Simulation summary

| crystal | space group | case | method | remark | result |
|---|---|---|---|---|---|
| a-HfO2 (6.7 OH/nm²) | - | O atom (in C4H10AlO; bonded to C and Al, and to Hf of the surface) of the adsorbed product of the step O-H* + AlMe2(OiPr) → O-AlMe(OiPr)* + CH4, coverage 0.84 per nm² | r2SCAN ΔSCF on r2SCAN+rVV10 geometries | not checked against measurements; one small patch, and a learned potential made the glass; the product may have lower forms | O 1s core-electron binding energy shift (ΔCEBE) from O bonded to both C and Al in an isolated (CH3)2AlOCH(CH3)2 molecule -0.51 eV; initial-state part of the O 1s shift (relative to O bonded to C and Al in gaseous AlMe2(OiPr)) 0.72 eV; final-state (screening) part of the O 1s shift (relative to O bonded to C and Al in gaseous AlMe2(OiPr)) -1.23 eV |
| SiMe3Cl adsorbed on bare amorphous Al2O3 | - | coverage 0.90 per nm², reacted: split into SiC3H9 (on O) and Cl (on Al), 1 Si-Cl bond opened | HSE06-D3//r2SCAN+rVV10 | not checked against measurements; one small patch, and a learned potential made the glass; other products may be lower | E_ads for reactive adsorption from the gas phase (negative if exothermic) -2.52 eV |
| reaction iPr-dad* → 2 CH3CH(CH3)NCH* on Al-terminated NiAl(100) | - | iPr-dad: 1,4-diisopropyl-1,4-diazabutadiene | RPBE//rev-vdW-DF2 | - | Ea from the adsorbed reactant 0.72 eV; transition-state energy referenced to the vapour-phase reactant -1.36 eV |
| H-terminated 2×1 diamond(100) surface (one H per dimer atom) carrying 3.0 adsorbed HCl per nm² | - | removal of one surface atom as CH2(g), 1.01 nm² cell | rev-vdW-DF2//r2SCAN+rVV10 | not checked against measurements; a rebuilt layer, which a real surface needn't reach; an upper bound | lowest-energy removal cost among the sites examined, any ligands taken off the surface 5.97 eV |
| hydroxylated wurtzite ZnO(0001), with 5.6 bridging OH per nm² | - | reaction O-H* + AlMe2(OiPr) → O-AlMe(OiPr)* + CH4 (first ligand exchange), 1.08 nm² cell | RPBE//r2SCAN+rVV10 | r2SCAN+rVV10 missed its lab check on barriers; the polar slab has an unscreened field | energy barrier from a local minimum to a saddle point, largest along the path 1.14 eV; relative energy of the transition state (zero = separated reactants) -0.06 eV; back-reaction barrier (largest minimum-to-saddle climb) 1.92 eV |
| amorphous gallium zinc oxide with an atomic Ga:Zn ratio of 1:5 | - | O atom (neighbours Ga at 1.85 Å (which has 4 O), Zn at 1.93 Å (4 O), Zn at 1.93 Å (4 O)), defect-free, quenched sample 4, 1 eV broadening, energy scale calibrated to ZnO's measured peak | LAK with a full core hole on r2SCAN geometries | not checked against measurements; a learned potential made the glass | absolute height of the 1st of 2 peaks in the oxygen K-edge absorption spectrum 1.00 Mb; O K-edge absorption cross section at the 2nd of 2 peaks 0.98 Mb |
| transition state of the gas-phase protolysis Pt(MeCp)(CH3)3 + HBr → Pt(CH3)3Br + MeCpH | - | singlet path; MeCpH: 1-methylcyclopentadiene | ωB97X-D3(BJ) | - | length of the Pt-C bond being cleaved 2.39 Å; Mayer bond order for the Pt-C bond being cleaved 0.95; length of the H-Br bond being cleaved 2.01 Å; Mayer bond order for the H-Br bond being cleaved 0.38; r(Pt–Br) for the bond being formed 3.77 Å; forming-bond Pt-Br Mayer BO 0.09 |
| CH2CO on the Si-terminated RhSi(011) surface (MnP type, axes b < a < c) with a precoverage of 15.2 Si per nm² | - | 1.58 nm² cell | r2SCAN+rVV10//rev-vdW-DF2 | the same calculation in rev-vdW-DF2 missed its lab check on clean surfaces | Ead (negative = bound) -2.15 eV; E_ads − E_ads(clean surface), positive if weaker -0.21 eV |
| a-In2O3 | - | In atom (bonded to 6 O at 2.10 to 2.24 Å), defect-free, quenched sample 7 | r2SCAN meta-GGA | such values missed their lab check, which had only other elements; a learned potential made the glass | nuclear quadrupole interaction constant C_Q(¹¹⁵In) -133 MHz; quadrupolar asymmetry parameter ηQ 0.79 |
| Sc substituting for one Al atom at a depth of 5.5 Å in Al-terminated γ-TiAl(110) | - | indices of the four-atom cell | rev-vdW-DF2 | - | height of the scandium atom over the uppermost atoms of the pristine surface -5.49 Å; distance of Sc from the ideal lattice position 0.06 Å; distance from the scandium atom to its nearest aluminum neighbor 2.86 Å; distance from the scandium atom to its nearest titanium neighbor 2.86 Å; Bader charge of the scandium atom 0.92 e; maximum host-atom displacement 0.11 Å |
| cubic Sc2O3 | Ia-3, no. 206 | Ti in an interstitial position, in the growth that favours it most, with chemical potentials relative to the elements of 0 eV for Ti | r2SCAN with HSE06 band edges | a lower state may be missing; an unsure finite-size correction; not checked against measurements | formation energy at the VBM for charge state +4 -10.74 eV; formation energy at the VBM for charge state +3 -8.20 eV; defect formation enthalpy with the Fermi energy at midgap 0.34 eV |
| Ca adatom on free-standing O-doped 1H-WS2 monolayer (one upper-face S replaced by O) | - | - | HSE06+rVV10 on r2SCAN+rVV10 geometries | the same calculation in r2SCAN+rVV10 missed its lab check | E_sheet + E_free atom − E_sheet+atom at the most stable site 1.69 eV; energy at the top of the pass-through barrier, relative to the atom far from the sheet 5.34 eV; most favorable site energy, adatom on the perfect sheet as reference -0.73 eV; energy relative to an adatom on the pristine sheet at the transition state for passing through 6.30 eV |
| InGaZnO4 (amorphous, low density, 5.53 g/cm³) | - | Ga atom (neighbours O at 1.83, 1.88 and 1.94 Å; H at 1.56 Å; nearest metal Zn at 3.02 Å; 1.56 Å from the defect) at an O vacancy with one H 2.7 Å away (charge -1; as H on metal; the missing O was bonded to 1 Ga and 2 Zn; the metals nearest to the vacant site are Ga at 1.4 Å, Zn at 1.8 Å, Ga at 2.9 Å, Zn at 3.4 Å and Ga at 3.7 Å) | LAK on r2SCAN geometries | such values missed their lab check; a learned potential made the glass; metals trap two of the electrons, and in HSE06 such forms are almost never as stable as charge +1 | ⁷¹Ga quadrupolar coupling constant C_Q 33.3 MHz; quadrupolar asymmetry parameter ηQ 0.57 |
| wurtzite GaN | P6_3mc, no. 186 | Si-for-Ga substitution complexed with a Li-for-Ga substitution, charge 0, Cs symmetry, local vibrational mode: the 3rd highest of 11 | r2SCAN meta-GGA | may lie within the host's longitudinal optical band | wave number within the harmonic approximation 764 1/cm; harmonic LVM frequency ω with ³⁰Si instead of ²⁸Si as the defect Si atom 759 1/cm |
| gas-phase dissociative electron attachment e⁻ + SbMe2(OiPr) → SbMe(OiPr)⁻ + CH3 | - | - | CCSD(T)//ωB97X-D3(BJ) | not checked against measurements | thermochemical threshold at 0 K 1.44 eV |
| Al3Ti | I4/mmm | randomly placed Ti atoms on Al sites, D022 structure, 12.0 per 100 lattice sites, or 16% of the Al sites, begun with parallel moments | DFT (PBEsol) | from only two cells; relaxed without spin | density 3.64 g/cc; volume change relative to the perfect crystal with the same number of lattice sites (uncertainty at least 0.5 percentage points) 1.6 % |
| Zr at the Σ9 (114)[1-10] symmetric tilt grain boundary in fcc Cu | - | one solute atom per 1.08 nm² | RPBE | only its sign in r2SCAN was checked against measurements | Rice-Wang embrittlement energy per solute atom, signed negative for embrittlers and positive for cohesion enhancers, solute at its lowest-energy site on either fracture surface 0.40 eV |
| reaction Ir(CH2CHCHCH2)(Cp)* → Ir(CH2CHCHCH2)* + (Cp)* on Ir(211) precovered with 7.7 NH per nm² | - | 1.82 nm² cell | rev-vdW-DF2 | this method missed its lab check on clean surfaces' barriers; the clean surface was searched harder than the layer; the clean surface's value is doubtful | change in transition-state energy from the clean surface, with both energies relative to the gas 3.63 eV |
| cleavage of the Si-C bond in SiF3-CF3 by aqueous HF, a cluster model for as-deposited and plasma-treated low-k dielectrics | - | 3 further explicit waters, etchant at 1 mol/L, associative path | PBE0-D3(BJ)/SMD//B3LYP-D4 | this method missed its lab check; no saddle was found, so a constrained structure stands in for it; in ωB97M-V/SMD it lies below a neighboring minimum, so is no barrier from that side | relative Gibbs free energy of TS1 (Si-F bond forming and 2 H transfers, 25 °C, separated reactants set to zero) 32.2 kJ mol⁻¹ |
| reaction Ni(iPr-amd)* → Ni(CH3CH(CH2)NC(CH3)NCH(CH3)CH3)* + H* on Ni/Si-terminated NiSi(010) (axes b < a < c) | - | iPr-amd: N,N'-diisopropylacetamidinate | r2SCAN+rVV10//rev-vdW-DF2 | this method puts whole depositions too far uphill | reaction energy with each species adsorbed separately -0.81 eV |
| alpha-quartz SiO2 | P3_221, no. 154 | O interstitial complexed with a Hf-for-Si substitution, charge +2, spin 1, about C1 symmetry, nucleus: O with 2 Si at 1.61 to 1.62 Å, 2.57 Å from the atom with the most spin | r2SCAN on HSE06 geometries | - | ¹⁷O CQ -5.05 MHz; spin density integrated over the atom's Voronoi cell 0.020 electrons |
| C substituting for Si at the coincidence interface of C54 TiSi2(001) with two sheets of graphene | - | substituting for Si 3.8 Å from the interface plane, one solute atom per 0.59 nm², matched at 1:4 surface cells, rotated by 0.1°, graphene strained by -2.8% and -3.4%, with a the shortest axis and c the longest | r2SCAN+rVV10 | not checked against measurements; an idealized interface, with no sites tried inside the graphene | segregation energy from its most stable form, off the lattice sites beside an empty Si site, in bulk TiSi2 (negative if bound) -1.18 eV |
| Ge monomer on Ag(111) | - | - | transition-state theory on PBEsol with r2SCAN+rVV10's prefactor | the same calculation in r2SCAN+rVV10 missed its lab check on barriers | hop frequency per pathway in the easiest direction at 25 °C 5.7e+10 s⁻¹ |
| uncoated RuAl(110) substrate | - | ordered monolayer of the thiol C4H10S (R-SH → RS* + ½ H2, R = butyl) | r2SCAN+rVV10 on rev-vdW-DF2 geometries | this kind of calculation missed its lab check; r2SCAN+rVV10's magnetism here may be an artefact | packing density with the lowest energy per molecule among 3.19, 3.99 and 5.32 3.99 molecules/nm² |